Simulation summary

V(CO3)2 in P21/c | r2SCAN+U | elastic constant (C44) 59.0 GPa | elastic constant (C55) 64.2 GPa | elastic constant (C66) 22.2 GPa | elastic constant (C15) 22.8 GPa | elastic constant (C25) -4.2 GPa | elastic constant (C35) 16.2 GPa